Computed values

Crystal	Symmetry	Functional	net magnetic moment μ [μB per atom]
Mn5P2Te2	#164	r²SCAN	0.00
As3Li4Mn2	#44	r²SCAN	1.00
CrF6PdRb	#62	r²SCAN+U	0.11
PbGeO3 (lead metagermanate)	#148	r²SCAN	0.00